DFT results

Within HSE06, the (001) surface of PdIn (space group P213) (7.8 Å film) is found to have a computed band-gap energy of 0.00 eV. Measurements on bulk PdIn (B2, Pm-3m) find a band gap of 0 eV (a metal, no gap).
Within HSE06, KAu2AsO4 (space group I-42m) is found to have a computed band-gap energy of 0.00 eV.
The (100) surface of Zr3Al2 (space group P42/mnm) (7.6 Å film) was studied in LDA, where its computed band-gap energy equals 0.00 eV. In the lab, bulk Zr3Al2 (P42/mnm) shows a band gap of 0 eV (metallic, no gap).
CdNaRbSe2 (space group No. 66) was studied in LDA, where its computed band-gap energy equals 1.19 eV.
A (101) slab of PdTi2 (around 12 angstroms thick, outermost titanium swapped out for bismuth) was studied in optPBE-vdW, where its computed band-gap energy equals 0.00 eV.
A 2D sheet of Hf3Se2 (space group No. 139) (1L) was studied in optB88-vdW, where its computed band-gap energy equals 0.00 eV.
A (110) slab of ZnAgTe2 (approximately 9 Å thick) was studied in HSE06, where its computed band-gap energy equals 0.00 eV.
a Co3La3Sb(0001) slab (space group No. 176) (film thickness 8.5 Å) was studied in HSE06, where its computed band-gap energy equals 0.00 eV.
Within HSE12, the (111) surface of K2Po (space group Fm-3m) (14.3 Å film) is found to have a computed band-gap energy of 2.51 eV.
Within HSE06, WYN3 (space group No. 63) is found to have a computed band-gap energy of 2.15 eV.
ZrPbO3 (space group No. 148) was studied in PBEsol (remark: doubtful: it relaxed to a cell whose proportions differ from the given one's by over 8%), where its computed band-gap energy equals 2.82 eV.
Within r2SCAN+SOC, a PdRb2F3Cl(110) slab (space group No. 38) (film thickness 7.1 Å) is found to have a computed band-gap energy of 2.19 eV.
Within HSE06, a NiIr4Ru4(001) slab (space group No. 139) (film thickness 5.6 Å) is found to have a computed band-gap energy of 0.00 eV.
The (100) surface of Pt2Cu (space group Pnma) (7.6 Å film) was studied in PBEsol, where its computed band-gap energy equals 0.00 eV.
Within PBEsol, a Pd5Te2(100) slab (space group No. 12) (film thickness 12.4 Å) is found to have a computed band-gap energy of 0.00 eV.
ZrHfN2 (space group No. 12) was studied in r2SCAN+rVV10, where its computed band-gap energy equals 0.00 eV.
a Ga2Ni3Mn(10-10) slab (space group No. 164) (film thickness 3.5 Å) was studied in LDA, where its computed band-gap energy equals 0.00 eV.
Within HSE06, the (11-20) surface of BaPdP (space group P63/mmc) (4.2 Å film) is found to have a computed band-gap energy of 0.00 eV.
Within PBEsol, a RuMoV(001) slab (space group No. 129) (film thickness 9.2 Å) is found to have a computed band-gap energy of 0.00 eV.
Within r2SCAN+D3(BJ)-ATM, the (10-10) surface of Cu2Al (space group P-3m1) (3.6 Å film) is found to have a computed band-gap energy of 0.00 eV.
Sc2HfGe2 (space group P4/mbm) was studied in HSEsol, where its computed band-gap energy equals 0.00 eV.
The (10-10) surface of Na6OTe2 (space group P-3m1) (17.6 Å film) was studied in HSE06, where its computed band-gap energy equals 1.99 eV.
Zr4ScN4 (space group No. 87) was studied in r²SCAN, where its computed band-gap energy equals 0.00 eV.
a Sc5C(11-20) slab (space group No. 166) (film thickness 4.9 Å) was studied in PBEsol, where its computed band-gap energy equals 0.00 eV.